Simulation summary

LC-ωPBE-D3(BJ)/SMD//B3LYP-D4 with no outer waters run on aqueous conversion of [Ta(SO4)2(OH)(H2O)3] (dodecahedral, singlet, ligand bound by 4 sulfuryl O) to [Ta(HSO4)(SO4)(OH)2(H2O)2] (pentagonal bipyramidal, singlet, ligand bound by 3 sulfuryl O, protonated at sulfuryl O), balanced by liquid water; ligand, in any protonation state: sulfate (remark: not checked against measurements) finished: standard free energy change ΔG° at 25 °C = 5.8 kJ/mol